Task: estimate the DFT (r2SCAN) result for Ag₂CoSn (space group P6₃/mmc) (using the Mg₂CoSn cell parameters).
Answer: electronic density of states near the Fermi level (within about 0.2 eV) 0.499 states/eV per atom, spin polarization ratio near the Fermi energy -29.66 % and largest atomic spin magnetic moment 1.526 μB

Task: estimate the hybrid DFT (HSE06) result for HfNiSi (space group I4/mmm).
Answer: electronic density of states near the Fermi level (within about 0.2 eV) 0.470 states/eV per atom

Task: estimate the hybrid DFT (HSE06) result for NiTe (space group R3̄m).
Answer: electronic density of states near the Fermi level (within about 0.2 eV) 0.529 states/eV per atom and average Fermi velocity 6.460 10⁵ m/s

Q: What does DFT (PBEsol) give for fluorite-type CoSi₂ (uniaxial strain ε = -2% along [111])?
A: The electronic density of states near the Fermi level (within about 0.2 eV) is 0.340 states/eV per atom, the average Fermi velocity is 7.455 10⁵ m/s, the ħω_p (directional average) is 6.457 eV, the intraband plasma frequency ωp (E ∥ ab) is 6.425 eV, the ωp ∥ c is 6.522 eV and the direction-averaged ρλ is 9.292 10⁻¹⁶ Ω m².
In the lab, unstrained CoSi2 (Fm-3m) shows a plasma energy of 5.8 eV (optical).

Q: What does DFT (PBEsol) give for Fe₈Al (space group I4/mmm)?
A: The electronic density of states near the Fermi level (within about 0.2 eV) is 0.908 states/eV per atom, the spin polarization ratio near the Fermi energy is 37.03 %, the VRH shear modulus G is 107.0 GPa, the Young's modulus (Voigt–Reuss–Hill average) is 274.7 GPa, the single-crystal elastic constant C11 is 285.9 GPa and the single-crystal elastic constant C12 is 166.7 GPa.

Q: What does optB86b-vdW give for In₂GaTe₃ (space group P3̄m1) (-2% (0001) biaxial strain)?
A: The electronic density of states near the Fermi level (within about 0.2 eV) is 0.392 states/eV per atom.

Task: estimate the TPSS result for PdNiCuAl (space group I4̄m2).
Answer: electronic density of states near the Fermi level (within about 0.2 eV) 0.279 states/eV per atom and average Fermi velocity 8.228 10⁵ m/s

Task: estimate the BEEF-vdW result for Ta₄GaSi (space group I422) (using the Zr₄GaSi cell parameters).
Answer: electronic density of states near the Fermi level (within about 0.2 eV) 0.669 states/eV per atom

Task: estimate the mBEEF result for PdPtSb (space group F4̄3m).
Answer: electronic density of states near the Fermi level (within about 0.2 eV) 0.568 states/eV per atom and average Fermi velocity 7.495 10⁵ m/s

Task: estimate the hybrid DFT (HSE06) result for Zr4PdHg (space group P4/mmm).
Answer: electronic density of states near the Fermi level (within about 0.2 eV) 0.593 states/eV per atom

Task: estimate the MS2 result for Pd3Si2 (space group R-3m) (-2.4% biaxial strain in the (0001) plane).
Answer: electronic density of states near the Fermi level (within about 0.2 eV) 0.451 states/eV per atom

Q: What does r²SCAN+D3(BJ)-ATM give for VPdGeSi (space group Pmn21) (on the lattice of HfPdGeSi)?
A: The electronic density of states near the Fermi level (within about 0.2 eV) is 0.755 states/eV per atom, the spin polarization ratio near the Fermi energy is 10.25 % and the largest atomic spin magnetic moment is 1.859 μB.